DFT (r2SCAN) gives tetragonal (P42/nmc) ZrO2 with Sr on 6.25% of the cation sites and Ta on 12.5% of the cation sites (stress-free, one quasi-random Zr26Ta4Sr2O64 cell) (remark: not checked against measurements; the tetragonal cell is distorted, and is tetragonal only on average) a shortest edge of the pseudocubic cell of 5.110 Å, a middle edge of the pseudocubic cell of 5.135 Å and a longest edge of the pseudocubic cell of 5.348 Å.

LAK on r2SCAN geometries predicts that InN:Sn (P63mc, [Sn] = 2.0×10²¹ cm⁻³, 6.25% of In sites) (periodically doped with neutral impurities, r2SCAN cell parameters from before doping, excluding SOC) (remark: not checked against measurements) has a Fermi level above the conduction band edge (undoped host with as many electrons in jellium) of 2.031 eV.